First-principles data

formula  space group  case  functional  remark  result
uncovered (110) face of molybdenum  -  surface Mo atom (bonded to 10 Mo, and to O and Cu of the adsorbate; 0.1 Å above the adsorbate-free surface's top heavy atom) beside the adsorbed product of the step Cu(acac)2 → Cu(acac)* + acac*, adsorbate coverage of 0.89 per nm²  r2SCAN+rVV10  the product may have lower forms  shortest bond length Mo-Mo 2.69 Å; longest bond length Mo-Mo 3.25 Å; bond length Mo-O (to the adsorbate) 2.08 Å; bond length Mo-Cu (to the adsorbate) 2.61 Å
polar orthorhombic (Pca2_1) HfO$_{2}$, Gd on 6.25% of cation sites, Ti on 3.12% of cation sites, compensating O vacancies on 1.56% of O sites  -  zero stress, one Hf$_{29}$Gd$_{2}$TiO$_{63}$ SQS supercell, coherent switching, oxygen moving across the cation planes, Pbcm pathway  PBEsol  not checked against measurements  switching barrier 151.6 meV per formula unit; energy of the reversed state relative to the start, with the dopants left in place 7.1 meV per formula unit; spontaneous polarization (half the charge switched along c) 67.8 μC/cm²
H-covered Si(001)-2×1, strained by −3.0% in its plane  -  neutral C atom on Si's site, surface cell area 2.22 nm²  r2SCAN+rVV10  -  mean length of the C atom's bonds to the host (in the sixth atomic layer) 1.98 Å; mean length of the C atom's bonds to the host (in the ninth atomic layer) 1.98 Å
Ru(0001) with adsorbed BOH  -  -  rev-vdW-DF2  -  net Bader charge on the adsorbate 0.05 e; work function change on adsorption (one adsorbate per 1.02 nm²) -0.24 eV; highest harmonic wavenumber of the adsorbate 3665 cm-1
one Mg atom on an ideal, vacancy-free InSe ML membrane (freestanding)  -  -  RPBE on r2SCAN+rVV10 geometries  the same calculation in r2SCAN+rVV10 missed its lab check  binding energy (at its deepest site, against the free atom, positive if bound) 0.18 eV
the gas-phase reaction BH2(OEt) → BH3 + MeCHO  -  -  ωB97M(2)//PBE0-D3(BJ)  not checked against measurements  reaction enthalpy at 298 K 217.2 kJ/mol
single O atom inserted into amorphous Ru$_{37}$Ta$_{37}$N$_{26}$  -  in one cell, at the highest saddle of the easiest endless path, with nearby atoms Ta 2.02, Ru 2.03, Ru 2.05, Ta 2.16, Ta 2.53 Å away, without zero-point energy  PBEsol on rescaled r2SCAN geometries  not checked against measurements; for H in metallic glasses such barriers are mostly above the measured ones; a learned potential made the glass  activation energy of permeation (per atom, from triplet O2 gas) -1.11 eV; activation energy of diffusion 2.17 eV
initially unpassivated RuAl(110) with hydrogen adsorbed to an areal density of 16.0 atoms/nm²  -  surface unit cell of 1.00 nm²  r2SCAN+rVV10  from a provisional projection; r2SCAN+rVV10's magnetism here may be an artefact  mean ICOHP of the intact back bonds to Ru before the modification (surface Al bonded to 1 H of the added atoms) -1.89 eV; mean ICOHP of the intact back bonds to Ru after the modification (surface Al bonded to 1 H of the added atoms) -1.71 eV
clean (110) surface of tungsten in comparison with amorphous SiO$_{2}$ bearing 4.1 OH per square nanometer  -  initial uptake of dimethylbis(methylcyclopentadienyl)hafnium after the inhibitor aniline (100 Pa; a full layer wherever it stays), precursor partial pressure 10 Pa  transition-state theory on r2SCAN+rVV10 (no better than guessing on published processes)  this method missed its lab check on sticking probabilities; first steps on ideal surfaces, not a film's selectivity; one patch of a glass that a learned potential made; the slab has a lower form; this approach missed its lab check on selectivity; uptake on W(110) is rough  log10 of the uptake rate on W(110) over that on SiO2 (150 °C) -0.5; log10 of the uptake rate on W(110) over that on SiO2 (250 °C) -0.6; log10 of the uptake rate on W(110) over that on SiO2 (350 °C) -0.6
Sc(cyclo[C(CH2)CHCHCHCH])(MeCp) adsorbed on Al/Sc-terminated Al3Sc(111)  -  -  rev-vdW-DF2  -  longest C-C bond length within the adsorbate 1.50 Å
a free-standing (110) film of 7 cation layers cut from cubic (Fm-3m) ZrO2  -  bare, held to its symmetry  r2SCAN+rVV10  not checked against measurements; keeps its phase only while its symmetry is held; the k-mesh can miss a band edge  ionisation energy (mean of both faces) 5.12 eV; electron affinity (mean of both faces) 1.75 eV; calculated band gap (counting any surface states) 3.37 eV
reaction Ti(N(CH3)2)* → Ti* + N(CH3)2* on Al-terminated γ-TiAl(110)  -  -  r2SCAN+rVV10//rev-vdW-DF2  the same calculation in rev-vdW-DF2 missed its lab check; the energy of spin polarization is rev-vdW-DF2's; the slab's lower magnetic state isn't used  activation barrier from the adsorbed reactant 1.15 eV
6.25 cat.% Gd + 3.12 cat.% Ce co-doped tetragonal ZrO$_{2}$ (P42/nmc) with compensating O vacancies on 1.56% of O sites  -  unstressed, disorder represented by a single Zr$_{29}$Gd$_{2}$CeO$_{63}$ quasirandom cell  r2SCAN  not checked against measurements  shortest edge of the pseudocubic cell 5.129 Å; middle edge of the pseudocubic cell 5.139 Å; longest edge of the pseudocubic cell 5.213 Å
loss of one H atom from adsorbed SiH$_{2}$I$_{2}$ to the surface, forming SiHI$_{2}$* and H*, on Si-terminated Mo$_{3}$Si(110)  -  -  r2SCAN+rVV10//rev-vdW-DF2  the same calculation in rev-vdW-DF2 missed its lab check; it probably has a faster way to split  activation barrier from the adsorbed reactant 0.14 eV; energy of the transition state relative to the gas-phase reactant -1.82 eV
amorphous SiOCN with 11% H (modelled as Si40O40N18C10H14)  -  one HCl molecule, at one cell's bottleneck, in a ring of 10 Si, 3 C, 2 N and 5 O atoms, centred 2.26 Å from the nearest atom of the undisturbed glass, closest contact H to O 1.34 Å  r2SCAN+rVV10  the glass is a bond-switching model; for the intact gas, which may also react with the glass  length of the hop over the barrier 6.5 Å; largest net move of an atom of the glass in the hop over the barrier 0.6 Å; barrier of that single hop from its shallower side (at coarser settings) 1.24 eV; barrier of that single hop from its deeper side (at coarser settings) 1.56 eV
the gas-phase reaction ZrF4(thf) → ZrF4 + THF  -  thf: tetrahydrofuran  a collision-limit estimate on ωB97M(2)//PBE0-D3(BJ)  not checked against measurements  log10 of an upper bound on the high-pressure rate constant in s⁻¹ (200 °C) 6.8; log10 of an upper bound on the high-pressure rate constant in s⁻¹ (300 °C) 8.7; log10 of an upper bound on the high-pressure rate constant in s⁻¹ (400 °C) 10.0
pristine GaAs(001) c(4×4)β  -  reaction P2(g) → P2* (adsorption of a growth species), surface cell area 1.28 nm²  HSE06-D3(BJ)//r2SCAN+rVV10  not checked against measurements; a bond of the slab itself opens; includes a rearrangement of the surface  adsorption energy (negative if bound) -1.09 eV
the gas-phase reaction MoH2Cp2 + Si(OH)4 → MoH2(OSi(OH)3)Cp + CpH  -  second reactant: a molecular model of a silanol, in a model with no Si-H; surface modeled: silica  transition-state theory with Eckart tunneling on PBE0-D3(BJ)//ωB97X-D3(BJ)  not checked against measurements; part of the path wasn't followed, so the barrier may be higher  log10 of the rate constant in cm³ molecule⁻¹ s⁻¹ (100 °C, high-pressure limit) -35.9; log10 of the rate constant in cm³ molecule⁻¹ s⁻¹ (200 °C, high-pressure limit) -31.6; log10 of the rate constant in cm³ molecule⁻¹ s⁻¹ (300 °C, high-pressure limit) -28.8; log10 of the rate constant in cm³ molecule⁻¹ s⁻¹ (400 °C, high-pressure limit) -26.8
monoclinic (P21/c) ZrO2 with Y on 6.25% of the cation sites and compensating vacancies on 1.56% of the O sites  -  clamped to the polar phase's (001) plane at 0% biaxial strain, in its own lowest orientation, one quasi-random Zr30Y2O63 cell  r2SCAN+rVV10  -  volume per cation site 35.20 Å³; mean in-plane stress (positive if tensile) -1.2 GPa
amorphous Al2O3 with 7.2 OH per nm²  -  reaction O-H* + CoCp(CO)2 → O-Co(CO)2* + CpH (CoCp(CO)2 = dicarbonyl(cyclopentadienyl)cobalt), 1.11 nm² cell, gas at 10 Pa  transition-state theory on optB88-vdW//r2SCAN+rVV10  r2SCAN+rVV10 missed its lab check on sticking probabilities; one patch of a glass that a learned potential made; the slab has a lower form  log10 of the reverse rate constant in s⁻¹ (250 °C) 7.9; log10 of the reaction probability per collision (250 °C) -8.2
silicon  -  interstitial yttrium (Y$_\text{i}$), most favourable atomic arrangement for each defect charge  DD-r2SCAN  -  transition level above valence band (+3/+2) 0.20 eV; pressure coefficient of the transition level's height above the valence band (+3/+2) -14 meV/GPa; pressure coefficient of the transition level's depth below the conduction band (+3/+2) -3 meV/GPa
beta-silicon nitride  P6$_{3}$/m, no. 176  boron–boron defect pair (B$_\text{Si}$–B$_\text{Si}$), charge -1, spin 1/2, about Cs symmetry, nucleus: Si with 4 N at 1.73 to 1.81 Å, 1.81 Å from the atom with the most spin  DD-PBE0 on HSE06 geometries  -  net spin on the atom (in its Voronoi cell) 0.005 electrons
SiH4 adsorbed on W(110)  -  -  optB88-vdW//rev-vdW-DF2  the same calculation in rev-vdW-DF2 missed its lab check on binding energies  harmonic free energy of adsorption at 10 Pa (200 °C) -1.33 eV; harmonic free energy of adsorption at 10 Pa (300 °C) -1.09 eV; harmonic free energy of adsorption at 10 Pa (400 °C) -0.86 eV
bare CoSi2(111), ending in a Si-Co-Si trilayer  -  C atom (bonded to 3 H and C; one of 6 alike) of intact adsorbed SiH2(NHtBu)2, coverage 0.91 per nm²  r2SCAN ΔSCF on r2SCAN+rVV10 geometries  its lab check passed, but had no case like this; at best metastable, as a reacted form is lower  core-level C 1s binding energy (from the Fermi level, calibrated to one measured line) 284.42 eV